formula  symmetry  case  functional  result
ordered Ga$_{0.25}$Al$_{0.75}$As$_{0.5}$Sb$_{0.5}$  P-4m2  neutral point defect Sb$_{Ga}$, 32-atom cell  HSE12  computed maximum gap around the Fermi energy 0.509 eV
SrCaIn2Al2Te5Se3  P1  -  HSE06  crystal density 4.727 g/cm3; average nearest-neighbour interatomic distance 2.634 Å; lattice parameter along the a axis 6.844 Å; cell length b 8.039 Å; c-axis lattice parameter 8.212 Å; mean Te–neighbor distance (2 nearest neighbors) 2.714 Å
Sr3ScTi2O9  P-3m1  neutral Sr vacancy (site 2 of 2), 30-atom cell  r2SCAN+SOC  electronic density of states near the Fermi level (within about 0.4 eV) 0.584 states/eV per atom
AgCu$_6$(010) surface  Immm  8.7 Å film  PBEsol  vacuum work function 4.54 eV
Sc$_4$Rh$_2$NiGa(10-10) surface  R-3m  6.5 Å film  HSE06  electronic density of states near the Fermi level (within about 0.2 eV) 0.504 states/eV per atom
Ta$_2$NbCN$_2$  Cm  neutral point defect V$_{Ta}$ (site 3 of 4), 36-atom cell  v2-sregTM  electronic density of states near the Fermi level (within about 0.4 eV) 0.402 states/eV per atom
ordered In$_{0.2}$Al$_{0.8}$Sb(100) surface  I-4m2  6.6 Å film  HISS+SOC  VBM depth below vacuum 5.31 eV
W7Ag  Cmmm  (100) surface, 7.9 Å film  HSE06  computed bandgap energy 0.00 eV